r2SCAN+rVV10 predicts that Cs3NbCl7 (space group P4/mbm) has a magnetisation of 0.032 T.
DFT-r2SCAN gives La3AgAl (space group C2/m) a magnetisation of 0.024 T and a spin polarisation at Fermi level of 8 %.